Computed values

According to rev-vdW-DF2//r²SCAN+rVV10, the reaction [C4H7O]* + HfCl4 → Cl* + [C4H7O]HfCl3* at a full inhibitor layer of butanoic acid (bound by nPrCOOH → C4H7O* + O* + ½ H2; 4.0 per nm²) on bare (110) face of tungsten (1.48 nm² cell) (remark: not checked against measurements) has a ΔE‡ relative to the separated reactants of -0.34 eV, a reaction barrier from the adsorbed state of 0.56 eV and a ΔE_r for forming the adsorbed products from the non-interacting reactants of -0.44 eV. At the optB88-vdW//r²SCAN+rVV10 level, the reaction O-H* + CoCp2 → O-Co(C5H5)* + CpH (CoCp2 = bis(cyclopentadienyl)cobalt) at a full inhibitor layer of (dimethylamino)trimethylsilane (bound by SiMe3(NMe2) + H* → SiC3H9* + C2H7N; 2.8 per nm²), less one molecule per cell, on a-SiO2 with an OH site density of 4.1 sites/nm² (1.45 nm² cell) (remark: not checked against measurements; one patch of a glass that a learned potential made; the slab has a lower form) shows a ΔE‡ relative to the separated reactants of 0.62 eV, a reaction barrier from the adsorbed state of 1.55 eV, a shift of the transition-state energy by the inhibitor, inhibited less uninhibited surface, each at its best site of 0.87 eV, a ΔE_r for forming the adsorbed products from the non-interacting reactants of -0.09 eV and an overall reaction energy, separated reactants to separated products of 1.03 eV. At the optB88-vdW//r²SCAN+rVV10 level, the reaction Hf(OtBu)4 → Hf(OtBu)3* + OtBu* (Hf(OtBu)4 = tetrakis(tert-butoxo)hafnium) at a full inhibitor layer of bis(dimethylamino)dimethylsilane (bound by SiMe2(NMe2)2 → SiC6H17N2* + ½ H2; 1.9 per nm²) on bare Ru(0001) (1.57 nm² cell) (remark: not checked against measurements; from a constrained structure, not a true saddle; the inhibitors move aside, over an unknown barrier) shows a ΔE‡ relative to the separated reactants of 3.13 eV, a reaction barrier from the adsorbed state of 4.33 eV and a shift of the transition-state energy by the inhibitor, inhibited less uninhibited surface, each at its best site of 5.05 eV. According to rev-vdW-DF2//r²SCAN+rVV10, the etch step (*N)ZrF3 + HF(g) → *NH + ZrF4(g) (HF breaking the last Zr-N back bond; once the site has reacted with 2 HF; Zr in place of the reacting Si atom; the site also has a dative bond to *NH2) on β-Si3N4(0001) with 6.0 NH2 and 6.0 NH per nm² (1.50 nm² cell) (remark: r2SCAN+rVV10 missed its lab check on barriers) has a saddle-point energy relative to the separated-reactant asymptote of 0.27 eV, a reverse barrier height measured from the adsorbed product state of 1.72 eV and a ΔE_overall (maximum of later-state minus earlier-state energy, incl. desorption) of 1.62 eV. According to r²SCAN+rVV10, the reaction MoCl5 → MoCl4* + Cl* at a full inhibitor layer of methanethiol (bound by MeSH + OH* → CH3S* + H2O; 4.5 per nm²) on amorphous Al2O3 with 7.2 OH per nm² (1.11 nm² cell) (remark: not checked against measurements; from a constrained structure, not a true saddle; one patch of a glass that a learned potential made; the slab has a lower form) has a ΔE‡ relative to the separated reactants of 0.40 eV, a reaction barrier from the adsorbed state of 1.94 eV and a shift of the transition-state energy by the inhibitor, inhibited less uninhibited surface, each at its best site of 2.17 eV. At the optB88-vdW//r²SCAN+rVV10 level, the reaction [C4H10O3Si]H* + MoO2Cl2 → [C4H10O3Si]MoOCl2(OH)* at a full inhibitor layer of butyltrihydroxysilane (bound by Si(nBu)(OH)3 → SiC4H11O3* + ½ H2; 5.6 per nm²) on clean TiN(100) (1.78 nm² cell) (remark: not checked against measurements; a higher saddle may lie on the way) shows a ΔE‡ relative to the separated reactants of 2.05 eV and a reaction barrier from the adsorbed state of 2.51 eV. At the r²SCAN+rVV10 level, the reaction O-[C5H13O2Si]* + Hf(NMe2)4 → O-Hf(NMe2)3* + [C5H13O2Si]NMe2 (Hf(NMe2)4 = tetrakis(dimethylamido)hafnium) at a full inhibitor layer of trimethoxy(propyl)silane (bound by Si(nPr)(OMe)3 + H* → SiC5H13O2* + CH4O; 1.6 per nm²) on a-Ta2O5 with an OH site density of 4.7 sites/nm² (1.27 nm² cell) (remark: not checked against measurements; an unconfirmed saddle; one patch of a glass that a learned potential made; the slab has a lower form) shows a ΔE‡ relative to the separated reactants of 0.77 eV and a reaction barrier from the adsorbed state of 1.67 eV. According to r²SCAN+rVV10, the reaction O-H* + HfCp(NMe2)3 → O-Hf(C5H5)(NMe2)2* + HNMe2 (HfCp(NMe2)3 = (cyclopentadienyl)tris(dimethylamido)hafnium) at a full inhibitor layer of isopropanol (bound by iPrOH + OH* → C3H7O* + H2O; 5.0 per nm²), less one molecule per cell, on a-HfO2 with an OH site density of 6.7 sites/nm² (1.19 nm² cell) (remark: not checked against measurements; from a constrained structure, not a true saddle; one patch of a glass that a learned potential made) has a ΔE‡ relative to the separated reactants of 3.56 eV, a reaction barrier from the adsorbed state of 4.26 eV and a shift of the transition-state energy by the inhibitor, inhibited less uninhibited surface, each at its best site of 5.29 eV. At the r²SCAN+rVV10 level, the reaction [C5H4N]* + Hf(NMe2)4 → NMe2* + [C5H4N]Hf(NMe2)3* (Hf(NMe2)4 = tetrakis(dimethylamido)hafnium) at a full inhibitor layer of pyridine (bound by pyridine → C5H4N* + ½ H2; 4.7 per nm²), less one molecule per cell, on bare (111) face of copper (1.48 nm² cell) (remark: not checked against measurements; from a constrained structure, not a true saddle) shows a ΔE‡ relative to the separated reactants of 1.24 eV and a reaction barrier from the adsorbed state of 2.23 eV. According to optB88-vdW//r²SCAN+rVV10, the reaction [C6H5N]H* + MoO2Br2 → [C6H5N]MoO2Br* + HBr at a full inhibitor layer of aniline (bound by aniline → C6H6N* + ½ H2; 2.6 per nm²) on bare Mo(110) (1.54 nm² cell) (remark: not checked against measurements) has a ΔE‡ relative to the separated reactants of 0.39 eV, a reaction barrier from the adsorbed state of 1.43 eV, a ΔE_r for forming the adsorbed products from the non-interacting reactants of -0.38 eV and an overall reaction energy, separated reactants to separated products of 0.05 eV. According to rev-vdW-DF2 on r²SCAN+rVV10 geometries, the reaction P-O + HF → P-F + H-O of one molecule with one P-O bond in borophosphosilicate glass (Si28B6P4O75, B:P:Si = 3:2:14) (at one 1.56 Å bond picked as typical, with the attacked P bonded to 4 O, and the leaving O to 1 P and 1 Si at an angle of 134° to the bond) (remark: barely checked against measurements; the glass is a bond-switching model; probably about 0.2 eV too low, to judge by coupled cluster on molecules; the highest of 2 saddles; the H passes by way of another atom; a higher saddle may lie on the way) has an E(TS) − E(free molecule) − E(empty glass) of 0.98 eV and a barrier height from the molecule's lowest-energy configuration adjacent to the bond of 1.43 eV. According to r²SCAN on r²SCAN+rVV10 geometries, the reaction Si-C + H2O → Si-OH + H-C of one molecule with one Si-C bond in amorphous Si46N32C26H28 (SiCN:H, [H] = 21 at.%) (mean over 3 typical bonds) (remark: barely checked against measurements; the glass is a bond-switching model; this glass's gap and easiest reactions may be those of defects; probably about 0.2 eV too low, to judge by coupled cluster on molecules; many such bonds gave no path) has an E(TS) − E(free molecule) − E(empty glass) of 1.83 eV.